Computed values

[HSE12s] B5N4As in Imm2, Cd replacing B (CdB) (next to 4 N), 1/25 substitution: density of states within about 0.4 eV of the Fermi level = 0.031 states/eV per atom
[BEEF-vdW] Mg2TiIr5B2 in P4/mbm, Ag replacing Ir (AgIr) (4-fold site), 1/20 substitution: density of states within about 0.4 eV of the Fermi level = 0.221 states/eV per atom
[GGA-PBEsol] NiCuSn6 in R-3, Pd replacing Ni (PdNi), 1/4 substitution: density of states within about 0.4 eV of the Fermi level = 0.440 states/eV per atom
[DFT-LDA] vanadium (V) in Im-3m: density of states within about 0.4 eV of the Fermi level = 1.597 states/eV per atom